formula  symmetry  system  functional  remark  result
Et2O adsorbed on bare Cu(111)  -  undissociated, 1.14 molecules/nm²  rev-vdW-DF2  -  length of the shortest adsorbate-to-surface O-Cu bond 2.22 angstrom
amorphous InGaZnO4  -  Ga atom (bonded to 4 O; 2.82 Å from the defect) at an O vacancy (charge +2; the missing O was bonded to 1 In and 2 Zn; nearest metals In at 2.2 Å, Zn at 2.4 Å, Zn at 2.5 Å, Ga at 2.7 Å and Ga at 2.8 Å)  r²SCAN  not checked against measurements; a learned potential made the glass; without the cell's charged background, about 0.2 eV higher per unit of positive charge; with the core hole its sign may differ  Ga 1s BE shift (initial state only) vs. mean Ga BE of the defect-free film 0.04 eV; initial-state gallium 1s core-electron binding energy minus that of the same atom without the defect 0.03 eV
CH2N adsorbed on the Rh (111) facet  -  -  RPBE//rev-vdW-DF2  the same calculation in rev-vdW-DF2 missed its lab check  formation energy relative to CH4(g), NH3(g) and H2(g) 1.88 eV
CF2 adsorbate on the (110) face of fluorinated rutile SnO2, 4.7 terminal F/nm² and 4.7 bridging F/nm²  -  undissociated, 0.78 molecules/nm²  r2SCAN+rVV10  not checked against measurements; depends on the slab's thickness; at best metastable, as a reacted form is lower in r2SCAN+rVV10; a bond of the surface opens  adsorption energy (negative if bound) -0.85 eV
amorphous In-Ga-Zn oxide (In:Ga:Zn = 1:3:2)  -  O atom (bonded to 1 In and 2 Ga at 1.84 to 2.14 Å) (the higher in coupling of 2 such), defect-free, quenched sample 5  r²SCAN  such values missed their lab check; a learned potential made the glass  ¹⁷O quadrupolar coupling constant C_Q 6.26 MHz; quadrupole asymmetry parameter η 0.53
the reaction Al(N(CH3)2)Cl* → AlCl* + N(CH3)2* on Al-terminated RuAl(100)  -  -  r2SCAN+rVV10//rev-vdW-DF2  this method puts whole depositions too far uphill  ΔE_rxn (species adsorbed separately) 1.16 eV
a 3-atom Mo cluster on Si(100)-(2×1), with one NH2 and one H on each dimer, and every NH2 on the same side of the row  -  lowest form found, including any reaction with the surface  r2SCAN+rVV10  this method missed its lab check; may include a change of the surface itself; an atom lies within the surface; includes the cost of raising sunken adatoms to the surface; it reacts with the surface, and a lower structure may well be missing  energy gain per atom on clustering of isolated adatoms (positive if clustering is favorable) 0.76 eV
monoclinic (P21/c) Hf0.5Zr0.5O2 with Sr on 3.12% of the cation sites and compensating vacancies on 1.56% of the O sites  -  clamped to the polar phase's (001) plane at -1% biaxial strain, in its own lowest orientation, one quasi-random Zr16Hf15SrO63 cell  r2SCAN+rVV10  -  average Bader charge per Sr atom 1.59 e; average Bader charge per Hf atom 2.71 e; average Bader charge per Zr atom 2.68 e; average Bader charge per O atom -1.35 e
CH3CH2CH3 adsorbed on the Mo (321) facet  -  -  rev-vdW-DF2  -  intramolecular C–C bond length of the adsorbed species 1.53 angstrom
an isolated pair of neutral Ne and Hg atoms  -  lowest electronic state found, relative to the separate atoms  scalar-relativistic MP2  not checked against measurements  interatomic potential energy U(r) at r = 0.25 Å 7694.6 eV; interatomic potential energy U(r) at r = 0.3 Å 4936.6 eV; interatomic potential energy U(r) at r = 0.35 Å 3325.8 eV; interatomic potential energy U(r) at r = 0.4 Å 2332.4 eV; interatomic potential energy U(r) at r = 0.45 Å 1678.6 eV; interatomic potential energy U(r) at r = 0.5 Å 1227.8 eV
hexagonal Ti2AlC  P63/mmc  Ag_Al  PBEsol on r2SCAN geometries  not checked against measurements  Ag impurity formation energy, referenced to bulk Ag and bulk Al 1.26 eV
the (118)[1-10] symmetric tilt grain boundary in C11b MoSi2  -  -  r²SCAN  -  minimum Mo-Mo distance 2.98 angstrom; shortest molybdenum-silicon distance 2.41 angstrom; minimum Si-Si distance 2.28 angstrom
porous organosilicate glass (SiCOH) with two methyl groups to three Si (modelled as Si27C18O45H54)  -  reaction Si-O + HF → Si-F + H-O of one molecule with one Si-O bond, at one 1.64 Å bond picked for a low transition state, with the attacked Si bonded to 3 O and 1 C, and the leaving O to 2 Si at an angle of 128° to the bond  PBE0-D3(BJ) on r2SCAN+rVV10 geometries  the same calculation in r2SCAN+rVV10 missed its lab check on reaction energies; the glass is a bond-switching model  ΔE_rxn (vs. free molecule + empty glass, negative = favourable) -0.56 eV
Al  Fm-3m  Li on Al's site at the coherent twin boundary on (111), relative to its site in the bulk  PBEsol on rescaled r2SCAN geometries (VASP)  not checked against measurements  E_seg (hexagonal stacking, 0.0 Å from the fault midplane) 0.040 eV; E_seg (cubic stacking, 2.3 Å from the fault midplane) -0.022 eV
monoclinic HfO2  -  Ag_i, net magnetization 0 μB (q = +1), 1 μB (q = 0)  HISS  one charge is never the lowest (negative U); the host also self-traps holes; such values missed their lab check  Eem^vert (h⁺ capture, initial q = 0) 4.60 eV
interface model 3 of SiO2 on Si(001)  -  Si dangling bond (backed by three Si, a centre of the Pb family) with added OH near the interface, distance from interface 1 into the Si: 0.9 Å  r²SCAN  one site in one model; the site was built around H, so may be tight; a lower structure may be missing; includes a wider rearrangement of the stack; not checked against measurements  binding energy (positive if bound) relative to a free OH radical, charge 0 before and after 5.25 eV; binding energy (positive if bound) relative to a free OH radical (Fermi level at the VBM of Si) 5.25 eV; binding energy (positive if bound) relative to a free OH radical (Fermi level at mid-gap of Si) 5.25 eV; binding energy (positive if bound) relative to a free OH radical (Fermi level at the CBM of Si) 5.08 eV